1. Al3NAs2 (I-4m2), at 8 GPa: GGA-PBEsol (remark: without LO-TO splitting) highest phonon wavenumber at q = 0 (without LO–TO splitting) 559 cm-1
2. HgPb2SeTe2 (P1): MACE-MPA-0 (machine-learned potential) (remark: without LO-TO splitting) highest phonon wavenumber at q = 0 (without LO–TO splitting) 129 cm-1
3. HfS5SeTi2 (P3m1), with the lattice vectors of HfZr2S5Se: r2SCAN+D3(BJ) (remark: without LO-TO splitting) highest phonon wavenumber at q = 0 (without LO–TO splitting) 324 cm-1
4. TaNbBi2 (Pmm2): GGA-PBEsol (remark: without LO-TO splitting) highest phonon wavenumber at q = 0 (without LO–TO splitting) 215 cm-1
5. AlIn5P6 (P3m1): r²SCAN (remark: without LO-TO splitting) highest phonon wavenumber at q = 0 (without LO–TO splitting) 435 cm-1
6. Ni2As2O7 (C2/m), at 15 GPa: PBEsol0 (remark: without LO-TO splitting) highest phonon wavenumber at q = 0 (without LO–TO splitting) 1152 cm-1
7. Cu2PtTi (P4/mmm), with the lattice vectors of HfPtCu2: SevenNet-l3i5 (machine-learned potential) (remark: without LO-TO splitting) highest phonon wavenumber at q = 0 (without LO–TO splitting) 117 cm-1
8. Cu5Ga (Cmmm), +2% equibiaxial strain in (001): GGA-PBEsol (remark: without LO-TO splitting) highest phonon wavenumber at q = 0 (without LO–TO splitting) 239 cm-1
9. HfNbV4 (F-43m): HSE (remark: without LO-TO splitting) highest phonon wavenumber at q = 0 (without LO–TO splitting) 240 cm-1
10. Na2Pb2S3 (C2/m), -0.75% strain applied along the [001] axis: GGA-PBEsol (remark: without LO-TO splitting) highest phonon wavenumber at q = 0 (without LO–TO splitting) 253 cm-1
11. γ-BrH4N (P4/nmm), -0.75% strain applied along the [100] axis: r2SCAN+D3(BJ) (remark: without LO-TO splitting) highest phonon wavenumber at q = 0 (without LO–TO splitting) 3268 cm-1 [expt.: unstrained BrH4N (phase II, disordered cubic (CsCl type), P-43m): highest zone-centre phonon 3135 cm⁻¹ (single crystal, 300 K, F2 N-H stretch (nu3), highest Raman-active fundamental, Raman scattering)]
12. Al5AsN3P (Imm2): GGA-PBEsol (remark: without LO-TO splitting) highest phonon wavenumber at q = 0 (without LO–TO splitting) 633 cm-1
13. CdP2Si (I-42d), (100) in-plane biaxial strain of +2%, no out-of-plane cell relaxation: GGA-PBEsol (remark: without LO-TO splitting) highest phonon wavenumber at q = 0 (without LO–TO splitting) 449 cm-1
14. NaCaCdSb (F-43m), on the lattice of NaCaCdBi: GGA-PBEsol (remark: without LO-TO splitting) highest phonon wavenumber at q = 0 (without LO–TO splitting) 155 cm-1
15. GaAlNP (R3m): GGA-PBEsol (remark: without LO-TO splitting) highest phonon wavenumber at q = 0 (without LO–TO splitting) 666 cm-1
16. GaHfScZn (I-4m2), with the lattice vectors of HfTiZnGa: r²SCAN (remark: without LO-TO splitting) highest phonon wavenumber at q = 0 (without LO–TO splitting) 280 cm-1